Computed values

LAK on r2SCAN geometries gives Zn2SnO4 (P4122) with Hf on 6.25% of the Zn sites (1.5×10²¹ cm⁻³) (periodic array of neutral dopants, site beside 6 O, at the undoped r2SCAN lattice, site symmetry 2, no spin-orbit coupling) (remark: not checked against measurements; another form is close in energy, and other methods may prefer it) a number of free electrons per dopant of 2. transition-state theory on r2SCAN+rVV10 gives the reaction SiH2* → SiH* + H* (decomposition of an adsorbed fragment; the group's H moves to a surface Si atom that is two bonds from its site) bridging the two atoms of one dimer (Si and Si) on otherwise clean Si$_{0.5}$Ge$_{0.5}$(001)-(2×1) coherently strained to Si (−2.0% strain) (2.36 nm² slab cell) (remark: this method missed its lab check on barriers; one random arrangement of the alloy; the path was followed in a higher electronic state) a log10 of the rate constant of crossing the barrier in s⁻¹ (400 °C) of 5.6, a log10 of the rate constant of crossing the barrier in s⁻¹ (600 °C) of 7.3, a log10 of the rate constant of crossing the barrier in s⁻¹ (800 °C) of 8.3 and a log10 of the rate constant of crossing the barrier in s⁻¹ (1000 °C) of 9.1. hybrid DFT (HSE06) predicts that a Ca–Cd defect pair (CaGa–CdGa) in GaN (charge -1, spin 1/2, about Cs symmetry, nucleus: N with 4 Ga at 1.93 to 1.96 Å, 2.91 Å from the atom with the most spin, mean of 2 alike) has a principal ¹⁴N hyperfine value (smallest in size) of 0.61 MHz, a principal ¹⁴N hyperfine value (middle in size) of 0.63 MHz, a principal ¹⁴N hyperfine value (largest in size) of 7.18 MHz and a core-polarization part of the isotropic ¹⁴N hyperfine coupling of -2.09 MHz. DFT (r2SCAN) predicts that vacancy-mediated S diffusion on the O sublattice in anatase (TiO$_{2}$) (path: the lowest for long-range travel, charge +2) (remark: a rival form or path lies close; not checked against measurements) has a lowest principal value of the saddle's elastic dipole less the ground state's orientation average (positive if it expands the crystal) of -3.2 eV, a middle principal value of the saddle's elastic dipole less the ground state's orientation average (positive if it expands the crystal) of 5.1 eV and a highest principal value of the saddle's elastic dipole less the ground state's orientation average (positive if it expands the crystal) of 8.0 eV. rev-vdW-DF2 gives the band of the symmetric C-H stretch of CH2 bonded to C and Ir (one mode per cell) at the reacting site after the step ZnEt* → Zn* + Et* (earlier: ZnEt2 dissociates at its bond to Et) on Ir(111) (clean) (lateral cell size 1.0 nm²) (remark: the product may have lower forms) a mean length of the stretching bonds of 1.103 Å. r2SCAN+rVV10 predicts that a short-circuited RuAl(110)/Hf$_{0.5}$Zr$_{0.5}$O$_{2}$(001)/RuAl(110) capacitor with a ferroelectric Pca2_1 film (8 cation planes thick, ordered alloy, CsCl-type RuAl strained to fit the film, abrupt single-domain model, polarization counted from cubic fluorite, with 1 O removed for each outermost cation at its top interface, polarized toward the top interface) (remark: not checked against measurements) has an out-of-plane electric field in the film (negative if it opposes the polarization) of -6.1 MV/cm. RPBE + harmonic transition-state theory on rescaled r2SCAN geometries and vibrations predicts that Cl migration by the interstitial mechanism in ZrSi2 (space group Cmcm) (at rest Cl takes a site of Si and pushes that atom out, in the slowest direction, along [010]) (remark: not checked against measurements; one saddle of the network is mostly a move of host atoms, with an assumed prefactor; most of the impurity would be trapped at vacancies, so a measured diffusivity would be lower; reaching this path from the most stable site may cost more) has a log10 of the diffusivity in m²/s (100 °C) of -38.1, a log10 of the diffusivity in m²/s (400 °C) of -24.4, a log10 of the diffusivity in m²/s (800 °C) of -18.0, an activation energy of diffusion (Arrhenius slope at 400 °C) of 2.28 eV and a log10 of the diffusion prefactor D0 in m²/s (400 °C) of -7.3. hybrid DFT (HSE06) predicts that a C–O defect pair (CSi–OC) in 3C-SiC (3C polytype, charge +1, spin 1/2, about C3v symmetry, nucleus: C with 4 Si at 1.88 to 1.89 Å, 4.4 Å from the atom with the most spin, mean of 3 alike) has an isotropic ¹³C hyperfine coupling a of 23.8 MHz, an axial ¹³C hyperfine coupling b (A∥ = a + 2b) of 1.06 MHz, a net spin on the atom (in its Voronoi cell) of 0.013 electrons, a net s spin on the atom (in its PAW sphere) of 0.003 electrons and a net p spin on the atom (in its PAW sphere) of 0.006 electrons.